[DFT (r2SCAN)] Fe₃Ni₄Al (space group C2/m, no. 12), germanium at the aluminum position, 1 of 4 replaced: a = 5.130 Å, b lattice parameter = 5.130 Å, cell parameter along the c axis = 7.391 Å, average distance from the dopant site to its 12 nearest neighbors = 2.519 Å, relative variation of the volume per atom = 0.119 %
[PBEsol+D3] Ge7C (space group Imm2), neutral C-on-Ge antisite (site 2 of 7), 32-atom cell, C-rich (remark: doubtful: it includes the strain energy of another functional's geometry): defect formation enthalpy ΔHf = 2.66 eV
[DFT (PBEsol)] Ag5Pb2O6 (space group P-31m), N substituting for O, 1 in 12: DOS within ~0.4 eV of EF = 0.095 states/eV per atom
[r2SCAN+SOC] Ta₅Pd (space group P4/mmm, no. 123), (110) slab, 7.0 Å thick film (remark: doubtful: it includes the strain energy of another functional's geometry): surface energy σ = 2.58 J m-2
[DFT (PBEsol)] Ta2CoAl3 (space group R-3m), neutral Ta vacancy, 24-atom cell: DOS within ~0.4 eV of EF = 0.760 states/eV per atom
[PBEsol+DMFT] Y₄FeZn₃ (space group P4/mmm, no. 123), neutral zinc on the yttrium site (8-fold site), supercell of 32 atoms: max. long-lived d moment (PM state) = 1.990 μ_B, highest instantaneous on-site magnetic moment of the d electrons = 2.412 μ_B
[DFT (r2SCAN)] Fe₃ZnAl₄ (space group P4/mmm, no. 123), neutral aluminum on the iron site (site 1 of 3), supercell of 32 atoms (remark: doubtful): average outward movement of the atoms coordinating the defect site = 0.117 Å, largest host-atom relaxation distance = 0.117 Å
[DFT (PBEsol)] CaAg₂S₂ (space group P-3m1, no. 164): mean atomic volume = 19.8 Å^3/atom
[HSE03] CrTiHfN3 (space group P3m1), (11-20) surface, 7.7 Å film (remark: not the ground state): maximum site-projected spin moment = 2.856 μ_B
[DFT (r2SCAN)] MgSc4In3 (space group Pmma), Zr substituting for Sc (site 2 of 2), 1 in 16: substitutional energy = 0.37 eV
[hybrid DFT (HSE06)] Ni₃Si₄ (space group C2/m, no. 12), (010) slab, 7.2 Å thick film: calculated band gap Eg = 0.00 eV
[hybrid DFT (HSE06)] Sn3SeTe2 (space group P-3m1), (11-20) surface, 6.5 Å film: calculated band gap Eg = 0.00 eV
[v2-sregTM] TiAl5 (space group C2/m), (010) surface, 17.1 Å film: calculated band gap Eg = 0.00 eV
[DFT (r2SCAN)] Rb₂KCoH₆ (space group Fm-3m, no. 225), calcium at the rubidium position, 1 of 8 replaced: a = 8.262 Å, average distance from the dopant site to its 12 nearest neighbors = 2.714 Å, relative variation of the volume per atom = -3.451 %
[OFR2] In₂Se (space group P-3m1, no. 164) (remark: doubtful): DOS within ~0.4 eV of EF = 0.276 states/eV per atom
[DFT (PBEsol)] Ti₆AuGa₅ (space group Immm, no. 71), tungsten at the titanium position (next to 2 Au, 6 Ga and 4 Ti), 1 of 18 replaced: DOS within ~0.4 eV of EF = 0.767 states/eV per atom